DFT results

We ran r2SCAN molecular dynamics on the recoil ejection of TiO2 from the surface of initially bare TiN(100), then modified (N replaced by 2 O: 1.4 per nm²) (kick along the outward normal to the group TiO2 as a whole with ligands that it shared with its neighbours, which has 4 Ti-N and 4 O-Ti bonds to the surface and whose Ti lies 1.65 Å below the highest atom, 0.71 nm² cell at 0 K, one trajectory after a recoil of 13.15 eV) and found that its spin magnetic moment within the atom-centered spheres of the TiO₂ at 9.37 fs into the trajectory is 0.00 μB, its spin magnetic moment within the atom-centered spheres of the TiO₂ at 19.65 fs into the trajectory is 0.00 μB, its spin magnetic moment within the atom-centered spheres of the TiO₂ at 31.22 fs into the trajectory is 0.41 μB, its spin magnetic moment within the atom-centered spheres of the TiO₂ at 44.32 fs into the trajectory is 0.32 μB, its spin magnetic moment within the atom-centered spheres of the TiO₂ at 59.04 fs into the trajectory is 0.36 μB and its spin magnetic moment within the atom-centered spheres of the TiO₂ at 77.97 fs into the trajectory is 0.70 μB.